Computed values

Q: What does r²SCAN, from the optical spectrum give for Al5 Cu5 Pr2 (#47)?
A: The intraband plasma frequency is 4.60 eV.

Task: estimate the r²SCAN result for Al1 Fe3 Tb2 (#166).
Answer: formation enthalpy -0.1 eV/atom

Q: What does HSE give for Ca1 N3 W1 (#12)?
A: The lattice thermal conductivity along the most conductive direction at 300 K from the Boltzmann transport equation with HSE06 is 7.04 W/m·K.

Task: estimate the r²SCAN result for Cu4 Ge1 Sn1 (#63).
Answer: G-modulus 47 GPa and Young's modulus E 125 GPa

Task: estimate the the Boltzmann equation for a metal (on r²SCAN's electron-phonon coupling, with PBEsol's spin-orbit correction) result for Pt7Cu (Fm-3m).
Answer: conduction-electron mean free path at 300 K calculated with r2SCAN plus any correction for spin-orbit interaction 5.3 nm, r2SCAN electron-phonon resistivity at 300 K, SOC-corrected where applicable 14.22 micro-ohm cm, electrical resistivity of a square nanowire 8 nm wide at 300 K (r2SCAN, with any SOC correction) 22.4 micro-ohm cm, electron momentum relaxation time at 300 K (Drude model) 9.2 fs, r2SCAN electrical resistivity anisotropy ratio (max/min, including any SOC correction) 1.00 and r2SCAN electron-phonon resistivity at 300 K in the lowest-resistivity direction, including any SOC correction 14.22 micro-ohm cm

Q: What does r²SCAN give for Mn5 Ni8 Sn3 (#166)?
A: The cell volume per atom is 13 Å3/atom.

Task: estimate the r²SCAN result for Hf2TaMn3 (P63/mmc).
Answer: max. atomic moment 2.87 μ_B, spontaneous magnetization 0.00 T, modulus of the electron spin polarization P(E_F) 0.00 % and min(E_non-FM) − E_FM -45 meV per magnetic atom

Task: estimate the phonons at Γ and the response to a field (r²SCAN+rVV10) result for Cu2GaAlTe4 (I-4).
Answer: zero-frequency dielectric constant ε(0) given to AMSET 11.6 and effective polar phonon energy 29 meV

Q: What does r²SCAN give for Ni4 Si1 (#65)?
A: The G-modulus is 99 GPa and the Young's modulus E is 260 GPa.

Q: What does r²SCAN give for In1 Ti2 (#164)?
A: The theoretical density is 6.24 g/cc, the E_hull (compound itself excluded from the hull) is 11 meV/atom, the cohesive energy is 4.14 eV/atom and the total DOS at the Fermi energy is 0.57 per eV per atom.

Q: What does r²SCAN, for the best-conducting or the mean polarisation give for MoCr4 (I4/m) (remark: above a zero of ε1 at 0.64 eV that is too damped to count)?
A: The energy ħω_pl of the lowest plasma resonance (highest-conductivity or mean polarisation) is 10.42 eV.

Task: estimate the r²SCAN result for the (201) surface of Ca4OF6 (P42/nmc).
Answer: ionization potential 5.2 eV

Q: What does Boltzmann equation in r²SCAN give for Y2O2(O2) (C2/m)?
A: The fraction of the phonon thermal conductivity carried by interband tunneling at 300 K (r2SCAN BTE) is 1.12 %, the ratio of maximum to minimum directional lattice thermal conductivity at 300 K from the Boltzmann transport equation with the r2SCAN functional is 1.21, the smallest eigenvalue of the κ_L tensor at 300 K (r2SCAN-BTE) is 15.47 W/m·K, the mean phonon Γ/ω at 300 K (r2SCAN BTE) is 1.23 % and the r2SCAN direction-averaged lattice thermal conductivity κ_L at 300 K is 17.48 W/m·K.

Q: What does r²SCAN give for Sr3Ga4Ge4 (C2/m)?
A: The net spin moment is 0.0 μB per atom.

Task: estimate the GGA-PBEsol result for C2 Ge1 Nb4 (#63).
Answer: resistivity of a square wire of width 8 nm at 300 K, including spin-orbit coupling 49.7 micro-ohm cm

Task: estimate the r²SCAN result for 3R-calcium digermanide.
Answer: theoretical density 4.30 g/cc, E_hull (compound itself excluded from the hull) -48 meV/atom, cohesive energy 3.84 eV/atom and total DOS at the Fermi energy 0.15 per eV per atom

Task: estimate the r²SCAN+rVV10 result for the (10-10) surface plane of Sb1 Sc4 Te3 (#194).
Answer: electron work function 3.8 eV

Q: What does r²SCAN+rVV10 give for Hf1 N3 Zr5 (#65)?
A: The net spin moment is 0.0 μB per atom.

Q: What does r²SCAN+U give for Cr1 O6 Ta1 Ti1 (#113)?
A: The bulk modulus B is 235 GPa.

Task: estimate the AMSET without the carriers' screening of phonons (r²SCAN's bands fitted to HSE06's, with spin-orbit coupling) result for Ag1 Cd2 Ga1 Te4 (#121).
Answer: relative contribution of polar optical phonons to hole scattering in the pure crystal at 900 K 90 %, p-type power factor anisotropy at 900 K (AMSET, best-axis peak over worst-axis value at the same doping) 1.0, p-type PF_max (AMSET, best axis, 900 K) 16.0 μW/(cm K²), p-type conductivity at p = 10¹⁹ cm⁻³ and 900 K (AMSET) 30 S/cm and AMSET-calculated mobility at 900 K for a hole concentration of 10¹⁹ cm⁻³ 19 cm² V⁻¹ s⁻¹

Task: estimate the r²SCAN result for orthorhombic distrontium silicide.
Answer: theoretical density 3.37 g/cc, E_hull (compound itself excluded from the hull) -35 meV/atom and cohesive energy 3.22 eV/atom

Q: What does Boltzmann equation in r²SCAN, with In's mass set to 37.7 give for Sc2InO (Cmcm) (temperature: 300, grain: 20, mass of: In, mass: 37.7) (remark: without scattering by electrons; metallic, and in good metals electrons carry most of the heat; the lattice part leaves out scattering by electrons, so may be too high)?
A: The average lattice thermal conductivity at 300 K (BTE, r2SCAN) with the atomic mass of one element changed is 16.02 W/m·K, the largest eigenvalue of κ_lat (r2SCAN, phonon BTE, T = 300 K, one element's mass altered) is 21.12 W/m·K, the smallest principal component of the lattice thermal conductivity tensor at 300 K from the Boltzmann transport equation with r²SCAN and a modified mass for one element is 6.53 W/m·K, the ratio of κ_ph along the most conductive direction to that along the least conductive at 300 K with one element assigned a different mass (Boltzmann transport, r²SCAN meta-GGA) is 3.24, the κ_lat (avg., isotopically pure, 300 K, r2SCAN-BTE, mass of one element modified) is 16.04 W/m·K and the lattice thermal conductivity along the a axis at 300 K from the Boltzmann transport equation in r2SCAN with the atomic mass of one element changed is 20.42 W/m·K.

Task: estimate the HSE result for Mg2 O8 Te3 (#15).
Answer: calculated energy band gap 4.8 eV

Task: estimate the r²SCAN result for Ti5In2Sn (I4/mmm).
Answer: max. atomic moment 0.63 μ_B, spontaneous magnetization 0.00 T and modulus of the electron spin polarization P(E_F) 0.00 %